First-principles data

[AFQMC on cohesion (against r2SCAN+rVV10)] orthorhombic Rb2LiCl3 (Cmcm): correction by AFQMC to the cohesive energy = -0.02 eV per atom
[AFQMC on cohesion (against r2SCAN)] orthorhombic ordered Sr0.75Ca0.25S (Cmmm): correction by AFQMC to the cohesive energy = -0.03 eV per atom